First-principles data

The neutral point defect Ti(Ta) in Si2TaTi (R-3m) (28-atom cell, chemical potentials of the pure elements) was studied in PBE, where its ΔEf equals -0.77 eV.

Within SevenNet-l3i5 (machine-learned potential), the (11-20) surface of In2CO (R3m) (5.5 Å film) is found to have a surface energy σ of 1.01 J/m².

Within LDA, a (010) slab of Ge2STe (Cm) (9.9 Å thick film) (remark: doubtful: it includes the strain energy of another functional's geometry) is found to have a surface energy σ of 0.45 J/m².

The neutral point defect V(N) in rock-salt NTi (Fm-3m) (32 atoms/cell) was studied in PBEsol (remark: doubtful: the result may have an error that comes from the set-up or the analysis), where its density of electronic states g(E) within roughly 0.4 eV on either side of the Fermi level equals 0.428 states/eV per atom.

Within AM05, NiSiV (F-43m) is found to have a density of electronic states g(E) within roughly 0.2 eV on either side of the Fermi level of 1.351 states/eV per atom, an average Fermi velocity of 1.415 10⁵ m/s, a spin polarization P close to the Fermi level of 76.78 % and a max. atomic spin moment ms of 0.727 μB.

Within r2SCAN, CdHgTe2 (P3m1) is found to have a unit-cell edge length a of 4.639 Å and a lattice parameter c of 7.609 Å.

B2CoNi (Amm2) was studied in r2SCAN, where its density of electronic states g(E) within roughly 0.2 eV on either side of the Fermi level equals 0.482 states/eV per atom and its average Fermi velocity equals 3.614 10⁵ m/s.

The point defect I(Se) (site 2 of 4) in 4Ha-NbSe2 (sublattice concentration 1/24) was studied in PBE+D3(BJ) (remark: doubtful), where its density of electronic states g(E) within roughly 0.4 eV on either side of the Fermi level equals 0.686 states/eV per atom.

Within PBEsol, C2WZr (P-6m2) is found to have a Debye temperature from elastic constants of 566.4 K.

TiSn4S10 (C2/m) was studied in PET-MAD-S 1.6+D3(BJ) (machine-learned potential), where its atomic volume equals 22.3 Å3/atom.

CdZnO2 (P3m1) was studied in PBE, where its unit-cell edge length a equals 3.440 Å and its lattice parameter c equals 11.37 Å.

AlGa3N4 (C2/m) was studied in HSE06, where its theoretical energy band gap equals 2.28 eV. Experiment gives Al0.25Ga0.75N (alloy, amorphous) an optical gap of 4.1 eV (film, from transmission cutoff near 300 nm, UV-visible transmission).

AgCuLa2Si2 (P-6m2) was studied in MACE-MPA-0 (machine-learned potential), where its GH equals 31.86 GPa, its isotropic Young's modulus in the Voigt–Reuss–Hill (VRH) scheme equals 81.07 GPa, its C11 equals 123.5 GPa, its C12 equals 43.16 GPa, its C13 equals 37.58 GPa and its C33 equals 71.53 GPa.

HfZr3C4 (Cmmm) was studied in r2SCAN (remark: doubtful: it includes the strain energy of another functional's geometry), where its E_form equals -1.10 eV per atom.

Within PBE+D3(BJ), As3Bi2Br3Sb2 (Cm) is found to have an atomic volume of 28.2 Å3/atom.

Al2Ga2MgZnO8 (Imm2) was studied in MACE-MPA-0 (machine-learned potential), where its atomic volume equals 10.3 Å3/atom.

Within RPBE, a (010) slab of AsNb2P (Imm2) (6.8 Å thick film) (remark: doubtful: it includes the strain energy of another functional's geometry) is found to have a surface energy σ of 2.15 J/m².

Within r2SCAN, a (001) slab of Ag4O4W (I4/mmm) (9.7 Å thick film) is found to have a conduction band minimum below the vacuum level of 3.72 eV.

A (101) slab of gamma AlTi (6.9 Å thick film) was studied in PET-MAD-S 1.6 (machine-learned potential), where its surface energy σ equals 1.87 J/m².

A sheet of In2SeTe (R3m) (1 monolayer) was studied in r2SCAN+D3(BJ), where its direction-averaged hole mass mh (harmonic mean) equals 0.239 m_e.

The point defect Mg(Ag) in rock-salt AgCl (sublattice concentration 1/16) was studied in PBE, where its unit-cell edge length a equals 5.639 Å, its mean dopant–neighbour distance over the 6 closest atoms equals 2.547 Å and its volume change per atom equals 1.758 %.

The neutral point defect V(N) (site 2 of 4) in alpha-N4Si3 (P31c) (28-atom supercell, N-rich conditions) was studied in PBEsol (remark: doubtful), where its ΔEf equals 5.58 eV.

Sr substituting for Ba in BaPt2S3 (P41212) (1 in 4) was studied in PBE, where its energy of substitution equals 0.34 eV.

Within r2SCANh, HfO5W (Pm) is found to have a theoretical energy band gap of 2.57 eV.